Simulation summary

Q: What does HISS give for SnPb3STe2Se (space group #6) (remark: doubtful: it includes the strain energy of another functional's geometry)?
A: The energy of mixing ΔE_mix (reference states: SnPb3STe3 and SnPb3SSe3, both in space group Pmm2) is 0.446 meV atom⁻¹.

Q: What does SOGGA11 give for SnPb3STeSe2 (space group Pmm2)?
A: The energy of mixing ΔE_mix (reference states: SnPb3STe3 and SnPb3SSe3, both in space group Pmm2) is 14.09 meV atom⁻¹.